Calculated properties

KNaHg2F6 in R3 / HSE06 / computed E$_{gap}$ 3.13 eV
rhombohedral PaP$_{2}$S$_{6}$ in R$\bar{3}$, #148 / r2SCAN (remark: the magnetic order is undecided) / max. atomic moment 0.96 Bohr magnetons / μ_0M_s 0.05 T / FM stabilisation energy against the most favourable competing order 0.0 meV per magnetic atom